Simulation summary

The (101) face of MnSrSb2 (space group P4/nmm) (film 8.1 angstroms in thickness) was studied in HSEsol (remark: not the ground state; doubtful), where its workfunction equals 3.83 eV.
The (010) face of FeTlBr3 (space group Pnma) (film 5.7 angstroms in thickness) was studied in PBEsol, where its electron affinity (EA) equals 4.79 eV.
Mo3W2Ta (space group P4/mmm) was studied in r2SCAN, where its N(E) within ~0.4 eV of EF equals 0.463 states/eV per atom.
The (110) surface of Cs2InCrI6 (space group Fm-3m) (8.3 Å film) was studied in PBEsol (remark: not the ground state), where its VBM depth below vacuum equals 5.57 eV.
Lu substituting for Ti in rutile TiO2 (space group P42/mnm) (1 in 8) was studied in AM05 (remark: doubtful: it includes the strain energy of another functional's geometry), where its substitution energy equals 1.37 eV.
The (100) face of CuPd2Fe (space group I4/mmm) (film 3.9 angstroms in thickness) was studied in HSE06, where its calculated VBM–CBM gap equals 0.00 eV.
LaPd (space group P21/m) was studied in MACE-MPA-0 (machine-learned potential), where its atomic volume equals 26.0 Å³/atom.
Within PBEsol, MoTi3Hf2Si4 (space group Pm) is found to have an atomic volume of 15.6 Å³/atom.
Al3NiAuPtZr2Hf (space group Imm2) was studied in SevenNet-l3i5 (machine-learned potential), where its polycrystalline shear wave velocity equals 1.664 km/s and its Debye temperature from elastic constants equals 215.6 K.
Within MS1, the (11-20) face of Zn4CdS2Te3 (space group R3m) (film 8.3 angstroms in thickness) is found to have a VBM depth below vacuum of 5.57 eV.
ZnMg4Sr (space group Pmma) was studied in SCAN, where its N(E) within ~0.4 eV of EF equals 0.479 states/eV per atom.
A Nb substitutional on W (Nb_W) in Mn2WSi (space group Fm-3m) (substitution level 1/8) was studied in r2SCAN, where its N(E) within ~0.4 eV of EF equals 0.530 states/eV per atom.
Within r2SCAN+SOC, neutral S on the Te site (S_Te) (next to 4 Hg) in Hg3CdS2Te2 (space group Amm2) (relative to the pure elements, supercell of 32 atoms) (remark: doubtful: it includes the strain energy of another functional's geometry) is found to have a defect formation enthalpy ΔHf of -0.01 eV.
Within vdW-DF3-opt2, the (010) face of TiZr2N (space group Immm) (film 8.1 angstroms in thickness) is found to have a workfunction of 3.59 eV.
Within PBEsol, Co8N (space group Fm-3m) is found to have a N(E) within ~0.2 eV of EF of 1.116 states/eV per atom, a spin polarization near EF of -54.15 %, a GH of 114.4 GPa, an E_Hill of 297.6 GPa, a C11 of 369.4 GPa and a C12 of 189.0 GPa.
Within r2SCAN, Sr2Sn2Bi (space group Cmmm) is found to have a N(E) within ~0.2 eV of EF of 0.300 states/eV per atom.